Computed values

GaNb5 (P2/m)
functional: DFT-r2SCAN
electronic density of states near the Fermi level (within about 0.2 eV): 0.845 states/eV per atom

Mg2ZrPt3 (P4/mmm)
functional: r²SCAN+SOC
remark: doubtful
electronic density of states near the Fermi level (within about 0.2 eV): 0.455 states/eV per atom

Nb2P3 (P-6m2)
functional: rev-vdW-DF2
electronic density of states near the Fermi level (within about 0.2 eV): 0.603 states/eV per atom

CoGe (Pnma), -3% biaxial strain in the (010) plane, other dimensions held
functional: DFT-r2SCAN
electronic density of states near the Fermi level (within about 0.2 eV): 0.731 states/eV per atom
ΔE vs. the undeformed cell: 32.89 meV per atom
avg. in-plane stress (+ = tension): -14.65 GPa

CuCd5 (Pmmm), on the lattice of Ag5Cu
functional: r²SCAN+D4+SOC
electronic density of states near the Fermi level (within about 0.2 eV): 0.276 states/eV per atom

fluorite-type CoSi2, +3% biaxial strain in the (110) plane
functional: SCAN+rVV10
electronic density of states near the Fermi level (within about 0.2 eV): 0.338 states/eV per atom
⟨v_F⟩: 7.397 10⁵ m/s
ΔE vs. the undeformed cell: 18.28 meV per atom
avg. in-plane stress (+ = tension): 7.052 GPa

Al2Zr (P6/mmm), -4.5% uniaxial strain along [1-100], other dimensions held
functional: DFT-PBEsol
electronic density of states near the Fermi level (within about 0.2 eV): 0.362 states/eV per atom
⟨v_F⟩: 6.567 10⁵ m/s
ΔE vs. the undeformed cell: 27.22 meV per atom
tension-positive uniaxial stress: -11.93 GPa

Ga4N3As (P3m1), +3% uniaxial strain along [1-100], other dimensions held
functional: MVS
electronic density of states near the Fermi level (within about 0.2 eV): 0.054 states/eV per atom